HSE06-D3(BJ)//r2SCAN+rVV10 with a ωB97M-V cluster correction gives the reaction O-H* + Si2Cl6 + NMe3 → O-Si(SiCl3)Cl2* + NMe3·HCl (first ligand exchange; SiCl3 = trichlorosilyl) on (101) face of α-cristobalite (SiO2) bearing 4.9 single silanols (≡Si–OH) per square nanometre (1.63 nm² cell) (remark: r2SCAN+rVV10 missed its lab check on barriers; a higher saddle may lie on the way; other bonds change too; the relay never takes the proton) an activation barrier (from an intermediate) of 1.38 eV, a transition-state energy (relative to the separated reactants) of -0.99 eV, a reverse barrier (from the adsorbed products) of 1.88 eV and an overall barrier (largest rise from any state to a later one, desorption included) of 1.51 eV.